Computed values

| Crystal | Symmetry | Case | Method | Remark | Result |
|---|---|---|---|---|---|
| Ru in place of one Mo atom in the top plane of the Mo(111) surface | - | - | r²SCAN+rVV10 on rescaled rev-vdW-DF2 geometries | the same calculation in rev-vdW-DF2 missed its lab check on pure metals | substitutional energy of Ru at the Mo site (μ_Ru and μ_Mo from the pure solids) -0.21 eV; energy of segregation from the corresponding site 5.2 Å deep to this site (negative if favorable) -0.79 eV |
| zinc-blende ZnS(110), with one H2S for each top Zn, a third of them split into SH and H | - | etch step *Zn + *SH + HBr(g) → *Zn-Br + H2S(g) (HBr turning SH into H2S), 1.22 nm² cell | HSE06-D3(BJ)//r²SCAN+rVV10 | not checked against measurements; the product is barely a minimum; the reference surface relaxed to a lower form | energy change from the separated reactants to the products as adsorbed, desorption not included -0.14 eV |
| bixbyite In2O3 | Ia-3 | Fe on In's site, charge 0, spin 5/2, on the In site with 6 O at a mean 2.19 Å, about C2 symmetry, nucleus: In with 6 O at 2.17 to 2.21 Å, 3.8 Å from the atom with the most spin, mean of 2 alike | PBEsol on HSE06 geometries | - | C$_{Q}$(¹¹⁵In) 144 MHz; N↑ − N↓ in the atom's Voronoi cell 0.004 electrons |
| clean Ru(0001) vs. amorphous HfO$_{2}$ with 6.7 OH/nm² | - | initial uptake of HfCl4 after the inhibitor diethyl disulfide (100 Pa; a full layer wherever it stays), precursor at 10 Pa | transition-state theory on r²SCAN+rVV10 (no better than guessing on published processes) | this method missed its lab check on sticking probabilities; first steps on ideal surfaces, not a film's selectivity; one patch of a glass that a learned potential made; this approach missed its lab check on selectivity; uptake on HfO2 may be too high; uptake on Ru(0001) is rough | log10(R_Ru(0001)/R_HfO$_{2}$) for uptake at 150 °C -7.2 |
| Cu(acac)2* + H* → Cu(acac)* + Hacac* on Cu(111) | - | Hacac: acetylacetone (enol), acac: acetylacetonate | r²SCAN+rVV10//rev-vdW-DF2 | this method puts whole depositions too far uphill | ΔE$_{rxn}$ (species adsorbed separately) 0.23 eV |
| first transition state in the aqueous cleavage of the Hf-O bond of Hf(OH)3-OZr(OH)3 (a cluster model of doped or mixed HfO2) by HCl | - | 3 further explicit waters, etchant at 1 mol/L, its parts already together, a path on which the metal first binds the new group; at this point: Hf-Cl forms | B3LYP-D4/C-PCM | - | Hf-O bond distance (bond to the leaving group) 2.105 Å; imaginary-mode frequency ν$_{i}$ (magnitude) 65 cm⁻¹; d(Hf–Cl) of the forming bond 3.506 Å; ∠(incoming group···central atom–leaving group) 60 deg |
| monoclinic zirconia | - | point defect V$_{\mathrm{O}}$, charge -1, spin 1/2, on the O site with 4 Zr at a mean 2.21 Å, about C1 symmetry, nucleus: Zr with 7 O at 2.05 to 2.29 Å, 5.81 Å from the atom with the most spin | DD-PBE0 on HSE06 geometries | - | N↑ − N↓ in the atom's Voronoi cell 0.013 electrons |
| dissociation of SiCl$_{3}$N(C(CH$_{3}$)(NCH(CH$_{3}$)$_{2}$))(CH(CH$_{3}$)$_{2}$)* into SiCl$_{2}$N(C(CH$_{3}$)(NCH(CH$_{3}$)$_{2}$))(CH(CH$_{3}$)$_{2}$)* and Cl* on the Si-terminated NiSi$_{2}$(111) surface | - | - | harmonic transition-state theory on r²SCAN+rVV10//rev-vdW-DF2 | the same calculation in rev-vdW-DF2 missed its lab check on barriers; a lower, chelated state may have been missed; the saddle is mainly another motion than the bond's breaking | log10 k$_{fwd}$ (s⁻¹) at 200 °C 3.7; log10 k$_{fwd}$ (s⁻¹) at 300 °C 5.0; log10 k$_{fwd}$ (s⁻¹) at 400 °C 5.9 |
| isolated neutral Ti–Br atom pair | - | lowest electronic state found, spin-unrestricted | scalar-relativistic r²SCAN | - | spin-squared expectation value ⟨S²⟩ at 0.6 Å 0.75; spin-squared expectation value ⟨S²⟩ at 0.7 Å 0.75; spin-squared expectation value ⟨S²⟩ at 0.8 Å 0.75; spin-squared expectation value ⟨S²⟩ at 0.9 Å 0.75; spin-squared expectation value ⟨S²⟩ at 1 Å 8.76; spin-squared expectation value ⟨S²⟩ at 1.1 Å 8.76 |
| SiC | P63mc | Al on Si's site at the Si core of the basal 90° Shockley partial, 4H polytype, Burgers vector 1/3⟨1-100⟩, line along ⟨11-20⟩, glide plane (0001), core structure: glide set, with the double-period reconstruction, one defect per 12.3 Å of line | r2SCAN | this method missed its lab check in Si | segregation energy to the dislocation for charge state -1, sign chosen so that positive means attraction 0.57 eV |
| TiO$_{2}$ (structure type: anatase) | - | (001) film at -1% biaxial strain, space group I41/amd, the ideal anatase cell's axes a ≤ b | PBEsol on r²SCAN+rVV10 geometries | not checked against measurements | average Born effective charge of Ti along the a axis 6.57 e; mean titanium dynamical effective charge along the b axis 6.57 e; mean Ti Born charge Z* parallel to the c axis 5.65 e; average Born effective charge of O along the a axis -3.29 e; mean oxygen dynamical effective charge along the b axis -3.29 e; mean O Born charge Z* parallel to the c axis -2.83 e |
| regular Ga atom (as a self-trapping site) near the interface of amorphous SiO2 on amorphous InGaZnO4 (model 2) | - | 6.1 Å into the amorphous InGaZnO4 from interface 2, at a site bonded to 4 O | HSE06 | one site in one model; shallow levels aren't counted | stable charge q between the valence and conduction band edges of a-InGaZnO$_{4}$ 0.00 e |
| rutile TiO2 with 2 Al for Ti and 2 interstitial H in 8 formula units | - | lowest arrangement found, stress-free, space group P1, the ideal rutile cell's axes a ≤ b, single domain at 0 K and fixed strain | PBEsol | the same calculation in r2SCAN+rVV10 missed its lab check; undoped rutile TiO2 comes out much too soft | directionally averaged static relative permittivity ε$_{r}$ 60.2; zero-frequency relative permittivity along a 43.2; b-axis static k value 52.1; static dielectric tensor component ε$_{cc}$ 85.3 |
| Ti$_{2}$AlC MAX phase | - | - | r2SCAN | not checked against measurements | Fermi surface area (both spin channels included) 18.5 Å⁻²; average carrier speed at the Fermi level 5.31 ×10⁵ m/s; Fermi-level DOS per atom 0.305 states/(eV atom) |
| monoclinic Pd$_{5}$Pb$_{3}$ | #15 | r2SCAN structure, axes c < b < a | r²SCAN + Boltzmann transport with a constant mean free path | this method missed its lab check; the bands' parts of the mean Hall coefficient nearly cancel, so unequal scattering could change even its sign | direction-averaged ordinary low-field Hall coefficient R$_{H}$ at 295 K (negative for electrons) -0.035 ×10⁻¹⁰ m³/C |
| layered hexagonal (held flat) GaN with Ca on 25% of the cation sites and Hf on 25% of the cation sites | - | stress-free, one quasi-random Ga24Ca12Hf12N48 cell | r²SCAN+rVV10 | - | average effective coordination number of Ga 3.7; average bond distance of Ga to its bonded neighbors 1.997 Å; average effective coordination number of Ca 4.8; average bond distance of Ca to its bonded neighbors 2.326 Å; average effective coordination number of Hf 4.4; average bond distance of Hf to its bonded neighbors 2.106 Å |
| monoclinic (P21/c) HfO2 with La on 6.25% of the cation sites, Al on 6.25% of the cation sites and compensating vacancies on 3.12% of the O sites | - | stress-free, one quasi-random Hf28La2Al2O62 cell | PBEsol | linear only in small fields | ε$_{r}$^S (static, mean) 20.3; smallest principal component of the clamped static dielectric tensor 17.6; middle principal static relative permittivity at fixed strain 19.9; highest principal static k value at fixed strain 23.4 |
| H$_{2}$O adsorbed on the bare (111) facet of Al | - | coverage 0.91 per nm², intact | r²SCAN+rVV10 | - | adsorption-induced work function change -0.56 eV |
| non-crystalline Al$_{2}$O$_{3}$ layer over a non-crystalline InGa$_{3}$Zn$_{2}$O$_{8}$ underlayer | - | mean line of the regular O atoms inside the amorphous InGa3Zn2O8 in a stack | PBEsol ΔSCF on HSE06 geometries | one small model of the interface | E$_{B}$(O 1s) with respect to the VBM of a-InGa$_{3}$Zn$_{2}$O$_{8}$, calibrated with a single experimental peak 529.22 eV |
| clean Ru(0001) surface | - | surface Ru atom (bonded to 9 Ru, and to C of the adsorbate; level with the adsorbate-free surface's top heavy atom; one of 3 alike) beside reacted AlMe2Cl (split into CH3Al (on Ru), CH3 (on Ru) and Cl (on Ru)), coverage 0.99 per nm² | r²SCAN ΔSCF on r²SCAN+rVV10 geometries | its lab check passed, but had no case like this; other products may be lower | Ru 3d5/2 core-level binding energy relative to E$_{F}$ (calibrated against one experimental peak) 279.78 eV; XPS chemical shift of Ru 3d5/2 from the substrate component -0.21 eV; initial-state component of the Ru 3d5/2 binding energy shift with respect to the substrate line -0.16 eV; core-hole screening contribution to the Ru 3d5/2 BE shift relative to the substrate signal -0.05 eV |
| w-aluminum nitride | - | H$_{\mathrm{i}}$-V$_{\mathrm{N}}$, charge -1, spin 1/2, about C1 symmetry, nucleus: N with 4 Al at 1.87 to 1.90 Å, 1.9 Å from the atom with the most spin | HSE06 | - | ¹⁴N Fermi contact hyperfine constant 25.8 MHz; ¹⁴N anisotropic hyperfine constant b (A∥ = a + 2b) 2.53 MHz; e²Qq/h (¹⁴N) -0.14 MHz; EFG asymmetry parameter η 0.64; N↑ − N↓ in the atom's Voronoi cell 0.058 electrons; s-orbital spin population in the atom's PAW sphere 0.009 electrons |
| gaseous NiF2⁻ | - | doublet, anion of: nickel difluoride | ωB97X-D3(BJ) | - | distance from central Ni to ligand F 1.812 Å; bond angle ∠(F–Ni–F) 180 deg |
| surface step BHOC(CH$_{3}$)(CHC(CH$_{3}$)(O))* → BOC(CH$_{3}$)(CHC(CH$_{3}$)(O))* + H* on the Rh(111) surface | - | - | r²SCAN+rVV10//rev-vdW-DF2 | the same calculation in rev-vdW-DF2 missed its lab check; the slab's lower magnetic state isn't used | activation energy (E$_{a}$) relative to the adsorbed reactant state 0.01 eV |
| rutile tin dioxide | #136 | point defect W$_{\mathrm{Sn}}$, charge +2, no free-carrier scattering, 1e20 defects/cm³ | r²SCAN + T-matrix and Boltzmann transport | this method missed its lab check on dopants that give free carriers; the defect's scattering is probably a little low; the change in the bonds probably reaches beyond the atoms calculated | mean phonon-defect scattering rate τ⁻¹ at 1.5 THz from the force-constant perturbation V$_{K}$ alone 1.1 ns⁻¹; mean phonon-defect scattering rate τ⁻¹ at 2 THz from the force-constant perturbation V$_{K}$ alone 7.3 ns⁻¹; mean phonon-defect scattering rate τ⁻¹ at 3 THz from the force-constant perturbation V$_{K}$ alone 56 ns⁻¹; mean phonon-defect scattering rate τ⁻¹ at 4 THz from the force-constant perturbation V$_{K}$ alone 64 ns⁻¹; mean phonon-defect scattering rate τ⁻¹ at 6 THz from the force-constant perturbation V$_{K}$ alone 62 ns⁻¹; mean phonon-defect scattering rate τ⁻¹ at 8 THz from the force-constant perturbation V$_{K}$ alone 120 ns⁻¹ |
| La on Si's site in a stack of amorphous SiO2 between Mo(110) electrodes with 1.8 more O per nm² | - | 3.9 Å from the electrode's outer plane at interface 1, in the amorphous SiO2, at a site bonded to 4 O, 8.9×10¹³ per cm² | LAK | one site in one model; the defect moves or rebonds away from this site | electrons donated by the defect to the electrode (Bader) -0.44; charge state of the La atom by Bader charge partitioning 2.21 e |
| monoclinic (P21/c) HfO2 with Y on 12.5% of the cation sites and compensating vacancies on 3.12% of the O sites, with the dopants clustered on neighbouring sites | - | stress-free, Hf28Y4O62 cell | r²SCAN+rVV10 | - | β 98.9 deg; V per cation 35.07 Å³ |
| gaseous LaC12H42N3Si6 in the saturated vapor over solid La2(C4H14NSi2)6 (C4H14NSi2 has SMILES C[SiH](C)[N-][SiH](C)C) | - | molecular crystal, space group P-1, 2 formula units per primitive cell | PBE0-D4//rev-vdW-DF2 | the same calculation in rev-vdW-DF2 missed its lab check on differences between like compounds; melting and decomposition are ignored; this method overstates metal-organics' vapor pressures, on average over tenfold | mole fraction at the temperature giving a vapor pressure of 1 Torr 1 |
| a Si dangling bond (backed by two Si and one O) near the interface of SiO2 on Si0.75Ge0.25(001) strained to Si | - | 0.7 Å into the Si0.75Ge0.25 from interface 2, total charge 0, reaction: Si• + H2 → Si-H + H | LC-ωPBE + transition-state theory with a kT/h prefactor | one path at one site in one model; the released atom ends up bonded, not free; the same calculation in HSE06 missed its lab check | log10(k$_{forward}$ [s⁻¹]), ZPE included, at 125 °C 4.9; log10(k$_{forward}$ [s⁻¹]), ZPE included, at 400 °C 8.4; log10 of the ZPE-corrected reverse rate constant in s⁻¹ at 125 °C 5.6; log10 of the ZPE-corrected reverse rate constant in s⁻¹ at 400 °C 8.8 |
| the reaction ZnCl* → Zn* + Cl* on Ni(111) | - | - | harmonic transition-state theory on rev-vdW-DF2 | this method missed its lab check on barriers | log10 k$_{fwd}$ (s⁻¹) at 200 °C 10.1; log10 k$_{fwd}$ (s⁻¹) at 300 °C 10.4; log10 k$_{fwd}$ (s⁻¹) at 400 °C 10.7; log10 of the reverse rate constant in s⁻¹ at 300 °C, per site at unit coverages 9.2 |
| otherwise clean 1 ML Ge/Si(001)-(2×1) | - | reaction Cl* + H* → HCl(g) (recombinative desorption) at neighbouring atoms of two dimers in one row (Ge-Cl and Ge-H), 2.36 nm² cell | rev-vdW-DF2//r²SCAN+rVV10 | r2SCAN+rVV10 missed its lab check on barriers | activation energy E$_{a}$ 1.11 eV; E$_{a}$,rev (from adsorbed products) 0.01 eV; max(E$_{j}$ − E$_{i}$) over all states i and later states j of the reaction path, including the desorbed state 1.50 eV |
| alpha-gallium nitride | - | point defect As$_{\mathrm{N}}$, net spin 1 μB at charge +1 and 0 μB at charge 0 | r2SCAN | - | mass-weighted atomic displacement between the relaxed +1 and 0 charge states 1.06 amu^½ Å; largest atomic displacement between the +1 and 0 charge states 0.06 Å |
| hexagonal tantalum disilicide | #180 | vacancy-mediated migration of copper, on Si's site, paired with a vacancy of Si, rich limits set by the pure elements or spontaneous vacancies, ignoring other compounds | PBEsol on r²SCAN geometries | the same calculation in r2SCAN missed its lab check; diffusion in real samples may be far faster | Q with thermal equilibrium vacancies (Ta-rich limit) 2.61 eV; Q with thermal equilibrium vacancies (Si-rich limit) 3.49 eV |